Simulation summary

Q: What does HISS give for O-site C with added H close to the a-Al$_2$O$_3$/a-InGaZnO$_4$ interface (1.2 Å into the amorphous InGaZnO4 from interface 1) (remark: one site in one model; a metastable level in HSE06; the glass itself may hold the carrier; the passivant doesn't stay bonded at the defect; includes a wider rearrangement of the stack; the same calculation in HSE06 missed its lab check)?
A: The transition level above valence band of amorphous InGaZnO4 (+2/+1) is 3.08 eV.

Q: What does HISS give for substitutional gallium (Ga_Hf) near the interface in an amorphous HfO$_2$-on-InGaZnO$_4$ stack, both layers amorphous (0.6 Å into the amorphous HfO2 from interface 2, at a site bonded to 8 O) (remark: one site in one model; involves a charge at which the stack's own anions bond to each other; the same calculation in HSE06 missed its lab check)?
A: The transition level above valence band of amorphous InGaZnO4 (+1/-1) is 2.04 eV.

Task: estimate the TASK result for interstitial Zn near the amorphous-SiO$_2$-on-amorphous-InGaZnO$_4$ interface (model 2) (3.9 Å into the amorphous SiO2 from interface 2, bonded to 3 O at charge +2, unbonded at charge 0) (remark: one site in one model; one charge is only metastable; not converged with the cell's size; its depth differs with its charge; the same calculation in HSE06 missed its lab check).
Answer: transition level above valence band of amorphous InGaZnO4 (+2/+1) 2.82 eV and transition level above valence band of amorphous InGaZnO4 (+2/0) 3.00 eV